Computed values

Calculations on Zn4P6N12S (space group I-43m) (-4.5% uniaxial strain along [111]) with HSE06+BSE yield a BSE refractive index at 589 nm of 2.146. With r2SCAN meta-GGA, we obtain for CuGe2O5 (space group P-1) an average electron effective mass of 1.71 m_e. Calculations on NaAgMnH6 (space group F-43m) with WC yield a volume of 8.8 A^3/atom. With GGA-PBEsol, we obtain for FeSi2 (space group P4/mmm) a cell parameter a of 2.676 angstrom, a length of lattice vector c of 5.106 angstrom, a theoretical density of 5.089 g/cc and an average nearest-neighbor distance of 2.335 angstrom. In the lab, FeSi2 (P4/mmm) shows a = 2.69, c = 5.14 Å (α, tetragonal, Fe-deficient, many Fe vacancies) and a density of 4.74 g/cm³ (tetragonal, 298 K). Calculations on Nb7Sn (space group I4/mmm) with r2SCAN meta-GGA yield a theoretical density of 8.644 g/cc, an average nearest-neighbor distance of 2.844 angstrom, a cell parameter a of 4.691 angstrom, a length of lattice vector c of 13.43 angstrom and a mean bond length between the Sn site and its 8 nearest neighbours of 2.941 angstrom. Calculations on Rh3Au (space group Cmmm) with LAK yield an electronic DOS in a window of about ±0.2 eV centered on the Fermi energy of 1.548 states/eV per atom and an average vF of 3.312 10⁵ m/s. Calculations on TaSn3S2Se6 (space group P3m1) (pressure: 1.5 GPa) with HSE06+D3(BJ) yield an electronic DOS in a window of about ±0.4 eV centered on the Fermi energy of 0.143 states/eV per atom. With BEEF-vdW, we obtain for Pd5Al (space group P4/mmm) (remark: doubtful: it includes the strain energy of another functional's geometry) an E_f of -0.34 eV per atom. Calculations on Pd3Au3In2 (space group Pmmm) (-1.5% strain along [001], no Poisson relaxation) with TASK yield a reflectivity R(λ = 589 nm) of 61.27 %, a n(589 nm) of 2.443, an extinction coefficient k at 589 nm of 3.657, a n(193 nm) of 1.454 and an extinction coefficient k at 193 nm of 1.724. With CHGNet 0.3.0 (machine-learned potential), we obtain for CoNb2O6 (cobalt niobate) (space group P42/mnm) (remark: without LO-TO splitting) a maximum zone-center phonon frequency (no LO-TO splitting) of 790 cm⁻¹. With GGA-PBEsol, we obtain for RbYbSe2 (space group P63/mmc) an average electron effective mass of 0.48 m_e. Calculations on TiSnPtS6 (space group R3) (+1% (0001) biaxial strain) with DFT-LDA (remark: doubtful: it relaxed to a cell whose proportions differ from the given one's by over 8%) yield a volume of 19.6 A^3/atom.